Computed values

We ran HSE06 on r²SCAN geometries on an O atom (bonded to 2 In and 2 Zn at 1.91 to 2.33 Å) in amorphous In-Zn oxide (In:Zn = 1:3) (defect-free, quenched sample 3) (remark: such values missed their lab check; a learned potential made the glass) and found that its ¹⁷O C_Q is -2.81 MHz.
We ran HSE06 on a Hg atom occupying a Hf lattice site (Hg_{Hf}) in baddeleyite-type HfO2 (spin state with total moment 1 μB for defect charge -1 and 0 μB for defect charge -2) (remark: the host also self-traps holes; such barriers missed their lab check, and real ones can be far lower) and found that its classical hole capture barrier at charge -2 from the configuration coordinate diagram is 0.22 eV and its Marcus barrier for hole capture in charge state -2 is 0.08 eV.
When the reaction Cu(dmap)2* → Cu(dmap)* + dmap* on Cu(111) (dmap: 1-dimethylamino-2-propoxide) is calculated with RPBE//rev-vdW-DF2 (remark: this method puts whole depositions too far uphill), the reaction energy relative to isolated adsorbed species, without coadsorbate interactions is -0.17 eV.
When an O atom (bonded to 2 Ga and 2 Zn; 3.22 Å from the defect) at an O vacancy holding two H (charge +2; as one H on metal and a hydroxyl; the missing O was bonded to 3 Zn; nearest metals Zn at 1.8 Å, Zn at 2.2 Å, Zn at 2.5 Å, Zn at 3.2 Å and In at 3.7 Å) in InGaZnO4 quenched into the amorphous state at 270 K ps⁻¹ is calculated with LAK on r²SCAN geometries (remark: such values missed their lab check; a learned potential made the glass), the ¹⁷O C_Q is 3.44 MHz.
When the initial uptake of MoCl5 after the inhibitor acetic acid (100 Pa; a layer with a one-molecule gap in each cell wherever it stays) on H-Si(100) (2×1, singly terminated dimer atoms) relative to a-SiO2 at a surface OH coverage of 4.1 nm⁻² (under 10 Pa of precursor) is calculated with transition-state theory on r²SCAN+rVV10 (no better than guessing on published processes) (remark: this method missed its lab check on sticking probabilities; first steps on ideal surfaces, not a film's selectivity; one patch of a glass that a learned potential made; the slab has a lower form; this approach missed its lab check on selectivity), the log10 of the ratio of the uptake rate on H-terminated Si to that on SiO2 at 250 °C is 1.6.
We ran r²SCAN+rVV10//rev-vdW-DF2 on the elementary step Ru(C2H5)(CO)2* + * → Ru(C2H5)(CO)* + CO* on Ru(10-15) (remark: the same calculation in rev-vdW-DF2 missed its lab check) and found that its energy barrier for the surface reaction from the adsorbed initial state is 0.08 eV.
When a full inhibitor layer of butyl(dimethylamino)dimethylsilane (bound by SiMe2(nBu)(NMe2) + H* → SiC6H15* + C2H7N) on amorphous SiO2 with 4.1 OH per nm² (1.45 nm² cell, 2.1 molecules per nm²) is calculated with optB88-vdW//r²SCAN+rVV10 (remark: r2SCAN+rVV10 missed its lab check on layers' densities and losses; one patch of a glass that a learned potential made; the slab has a lower form), the mean reaction energy per molecule is -1.41 eV and the reaction energy for re-adsorption of the most weakly bound molecule is -1.56 eV.
When the gas-phase reaction Zn(MeCp)2 → Zn(MeCp) + MeCp is calculated with ωB97M-V//PBE0-D3(BJ) (remark: not checked against measurements), the enthalpy of bond dissociation at 298 K is 240.7 kJ mol⁻¹, the Gibbs free energy change of the reaction at 298 K and 1 bar is 186 kJ mol⁻¹, the Gibbs free energy change of the reaction at 500 K and 1 bar is 144 kJ mol⁻¹ and the Gibbs free energy change of the reaction at 700 K and 1 bar is 103 kJ mol⁻¹.
When regular O atom near the a-Al2O3/a-InGaZnO4 interface (2.0 Å into the amorphous Al2O3 from interface 2, total charge +1, reaction: O-H → H on another O, sought towards the channel's middle) is calculated with r²SCAN + harmonic transition-state theory (remark: one path at one site in one model; only H's modes are counted; no tunnelling; not checked against measurements), the forward H/D kinetic isotope effect at 125 °C is 3.8 and the forward H/D kinetic isotope effect at 400 °C is 2.4.
When bis(tert-butylimido)bis(dimethylamido)molybdenum adsorbed on a full inhibitor layer of trimethoxy(propyl)silane (bound by Si(nPr)(OMe)3 → SiC5H13O2* + CH2O* + ½ H2; 2.0 per nm²) on pristine Mo(110) (slab cell with a surface area of 1.54 nm²) is calculated with transition-state theory on rev-vdW-DF2//r²SCAN+rVV10 (remark: not checked against measurements; with estimated vibrations), the log10[k_des,mol (s⁻¹)] at 150 °C is 11.9.
When the reaction Si-CH3 + H2O → Si-OH + CH4 of one molecule with one Si-CH3 bond in porous OSG (SiCOH) network of composition Si27C18O45H54 with three Si atoms for every two methyl groups (lowest identified by screening such bonds) is calculated with rev-vdW-DF2 on r²SCAN+rVV10 geometries (remark: barely checked against measurements; the glass is a bond-switching model; probably about 0.2 eV too low, to judge by coupled cluster on molecules; includes a lasting rearrangement of the glass), the transition state energy E_TS (referenced to the free gas and pristine glass) is 1.56 eV.
We ran HSE06 on r²SCAN geometries on an In atom (neighbours O at 2.09, 2.12, 2.19, 2.21 and 2.21 Å; nearest metal Ga at 3.03 Å; 4.35 Å from the defect) at an O vacancy (charge +1; the missing O was bonded to 2 Ga and 1 Zn; nearest metals Ga at 1.8 Å, Ga at 1.9 Å, Zn at 2.2 Å, Zn at 3.6 Å and Zn at 3.7 Å) in a-In–Ga–Zn–O with cation ratio In:Ga:Zn = 1:4:1 (remark: a learned potential made the glass; this form is never the stable one in HSE06) and found that its s-projected atomic spin population (PAW sphere) is 0.003 electrons, its p component of the local spin magnetization in the PAW sphere is 0.001 electrons and its net spin of d character in the atom's projector augmented-wave sphere is 0.000 electrons.